DFT results

| formula | symmetry | system | theory | remark | result |
|---|---|---|---|---|---|
| nickel carbodiimide | P6₃/mmc | lattice fixed to that of PbCN₂ | PBEsol+DMFT | - | largest screened d-shell local moment in the paramagnetic phase 0.809 μB; max. d-shell μ_inst 1.048 μB; QP mass enhancement 1.739 |
| CrRh₃ | Pm3̄m | - | PBEsol+DMFT | - | largest screened d-shell local moment in the paramagnetic phase 1.630 μB; max. d-shell μ_inst 2.623 μB; QP mass enhancement 2.418 |
| Fe₂Ni₉As | P4/mmm | at 2.5 gigapascals | PBEsol+DMFT | - | largest screened d-shell local moment in the paramagnetic phase 2.525 μB; max. d-shell μ_inst 2.748 μB |
| ZrMnPt₂ | Pmmm | biaxially strained by +0.5% in the (001) plane | PBEsol+DMFT | not the ground state | largest screened d-shell local moment in the paramagnetic phase 3.023 μB; max. d-shell μ_inst 3.306 μB |
| CoGaAl₂ | Cmcm | - | PBEsol+DMFT | - | largest screened d-shell local moment in the paramagnetic phase 0.156 μB; max. d-shell μ_inst 1.325 μB; QP mass enhancement 1.266 |
| Ni₃Sb₂ | Ibam | (001) in-plane biaxial strain of +2%, no out-of-plane cell relaxation | PBEsol+DMFT | - | largest screened d-shell local moment in the paramagnetic phase 0.054 μB; max. d-shell μ_inst 0.982 μB; QP mass enhancement 1.316 |
| YCuO₃ | Pm3̄m | - | PBEsol+DMFT | - | largest screened d-shell local moment in the paramagnetic phase 0.092 μB; max. d-shell μ_inst 0.951 μB; QP mass enhancement 1.291 |
| TiNb2Pt4Al | R-3m | - | PBEsol+DMFT | - | largest screened d-shell local moment in the paramagnetic phase 0.281 μB; max. d-shell μ_inst 1.738 μB; QP mass enhancement 1.150 |
| Co₂HfZr₂S₈ | C2/m | lattice fixed to that of Mn₂HfZr₂S₈ | PBEsol+DMFT | - | largest screened d-shell local moment in the paramagnetic phase 1.127 μB; max. d-shell μ_inst 1.588 μB; QP mass enhancement 3.938 |
| MoW₂Se₃Te₃ | P3m1 | at 4 gigapascals | PBEsol+DMFT | - | largest screened d-shell local moment in the paramagnetic phase 0.109 μB; max. d-shell μ_inst 1.798 μB; QP mass enhancement 1.040 |
| Fe₆Ga₂N | P4/mmm | - | PBEsol+DMFT | - | largest screened d-shell local moment in the paramagnetic phase 1.693 μB; max. d-shell μ_inst 2.276 μB |
| ErV₂ | P6/mmm | - | PBEsol+DMFT | - | largest screened d-shell local moment in the paramagnetic phase 0.427 μB; max. d-shell μ_inst 2.007 μB; QP mass enhancement 1.404 |
| AgNiI4 | C2 | - | PBEsol+DMFT | - | largest screened d-shell local moment in the paramagnetic phase 0.459 μB; max. d-shell μ_inst 1.053 μB; QP mass enhancement 1.397 |
| CoCu₃ | Pm3̄m | - | PBEsol+DMFT | - | largest screened d-shell local moment in the paramagnetic phase 1.486 μB; max. d-shell μ_inst 1.768 μB; QP mass enhancement 5.256 |
| nickel carbide | P6₃22 | - | PBEsol+DMFT | - | largest screened d-shell local moment in the paramagnetic phase 0.071 μB; max. d-shell μ_inst 1.054 μB; QP mass enhancement 1.371 |
| VSn₄ | I4̄2m | - | PBEsol+DMFT | - | largest screened d-shell local moment in the paramagnetic phase 0.880 μB; max. d-shell μ_inst 2.122 μB; QP mass enhancement 1.596 |
| lanthanum ferrite | Imma | - | PBEsol+DMFT | - | largest screened d-shell local moment in the paramagnetic phase 4.639 μB; max. d-shell μ_inst 4.671 μB |
| CrCo₃S₄ | P4̄3m | biaxially strained by +1% in the (001) plane | PBEsol+DMFT | - | largest screened d-shell local moment in the paramagnetic phase 0.450 μB; max. d-shell μ_inst 1.924 μB; QP mass enhancement 1.609 |
| Ru₂Co₂Ag | I4mm | lattice fixed to that of Ru₂Co₂Cu | PBEsol+DMFT | - | largest screened d-shell local moment in the paramagnetic phase 0.404 μB; max. d-shell μ_inst 1.557 μB; QP mass enhancement 1.509 |
| CoWAs₂ | P6₃/mmc | lattice fixed to that of CoWP₂ | PBEsol+DMFT | - | largest screened d-shell local moment in the paramagnetic phase 0.052 μB; max. d-shell μ_inst 1.283 μB; QP mass enhancement 1.129 |
| CrPd₂Cu₆ | C2/m | - | PBEsol+DMFT | - | largest screened d-shell local moment in the paramagnetic phase 4.063 μB; max. d-shell μ_inst 4.185 μB |
| Ti₂CSn | Ama2 | - | PBEsol+DMFT | - | largest screened d-shell local moment in the paramagnetic phase 0.208 μB; max. d-shell μ_inst 1.608 μB; QP mass enhancement 1.189 |
| Cr2TaNbC4 | Cmmm | - | PBEsol+DMFT | - | largest screened d-shell local moment in the paramagnetic phase 1.853 μB; max. d-shell μ_inst 2.505 μB |
| Co₂HfSi₂ | I4/mmm | - | PBEsol+DMFT | - | largest screened d-shell local moment in the paramagnetic phase 0.127 μB; max. d-shell μ_inst 1.347 μB; QP mass enhancement 1.240 |